Calculated properties

cadmium telluride
functional: r²SCAN
lattice constant a: 6.558 Å
density: 5.654 g/cm³
mean distance to the nearest neighbour: 2.840 Å
mean distance from Te to its 4 nearest neighbours: 2.840 Å
measured: a = 6.481 Å (zincblende, 298 K), density = 5.85 g/cm³ (300 K)

ZnAg5Sb2 (space group Cm), middle pair
functional: PBEsol
shortest distance between the two Zn atoms: 3.352 Å

Co6Cu (space group R-3m), (11-20) surface, 6.1 Å film
functional: SevenNet-l3i5 (machine-learned potential)
surface energy: 2.7 J/m²

Ge₂Sn(112̄0) slab (space group P3̄m1), 6.3 Å layer with hydrogen surface passivation
functional: PBEsol
surface energy relative to the bulk and H2 molecules: 0.373 J/m²